At the r2SCAN+D3(BJ) level, β-gallium monosulfide (P6₃/mmc) (+3% biaxial strain in the (0001) plane) shows an energy relative to the unstrained cell of 16.98 meV/atom and a mean in-plane stress, positive in tension of 4.000 GPa.
According to PET-OMat-S (machine-learned potential), AsGa₃P₂ (Cm) (Cm order) has a formation energy of -0.38 eV/atom.
According to PBE+U, Ag₂AlO₄V (Imma) has a lattice constant a of 6.113 Å, a lattice constant b of 6.479 Å and a lattice constant c of 9.122 Å.
At the DFT (PBE) level, CdO₆Sn₂Zn (R3) shows a hole mass (harmonic mean over directions) of 2.658 m_e.
According to DFT (PBEsol), CaO₆Zn₅ (R3) (remark: without LO-TO splitting) has a highest zone-center phonon frequency of 579 cm-1.
At the SCAN level, Zr3WRu2Si3 (Amm2) (+3% biaxial strain in the (001) plane) shows a density of states within about 0.2 eV of the Fermi level of 0.400 states/eV per atom.
According to DFT (PBE), GaLi₄Se₈Y₃ (R3m) has a density of 3.638 g/cm³, a mean distance to the nearest neighbour of 2.547 Å, a lattice constant a of 8.765 Å, a lattice constant c of 20.50 Å and a mean distance from the Y site to its 4 nearest neighbours of 2.740 Å.
At the DFT (PBEsol) level, Co₃MnPbSi₃ (R3) shows a formation energy of -0.19 eV/atom.
According to PET-OMat-S (machine-learned potential), C₃Nb₂Ta₃Ti (Cm) (+2% biaxial strain in the (001) plane) has an energy relative to the unstrained cell of 15.48 meV/atom and a mean in-plane stress, positive in tension of 8.575 GPa.
At the DFT (LDA) level, Co₈Nb₃Ta (P-4m2) (-3% biaxial strain in the (001) plane, other dimensions held) shows a mean distance to the nearest neighbour of 2.388 Å, a shortest distance from Ta to its first shell of neighbours of 2.655 Å and a longest distance from Ta to its first shell of neighbours of 2.803 Å.
According to DFT (PBEsol), Al₁₀NbW (P312) (-3% uniaxial strain along [0001]) has a volume of 15.4 Å³/atom.
According to DFT (PBEsol), In₂Pt (Fm-3m) (on the lattice of PtSn2) (remark: without LO-TO splitting) has a highest zone-center phonon frequency of 126 cm-1.